Q: What does r²SCAN+rVV10 give for the fluorinated (001) surface of monoclinic HfO2, with 7.6 bridging F per nm², after adsorbing 0.9 HF per nm² (1.05 nm² surface cell) (remark: from a provisional projection; the starting surface has a lower form)?
A: The ⟨ICOHP⟩ of intact O–Hf back bonds, before modification, surface O sites taking up 1 added H is -7.29 eV and the final-state average ICOHP of the unbroken back bonds to Hf of surface O atoms having 1 added H neighbors is -4.77 eV.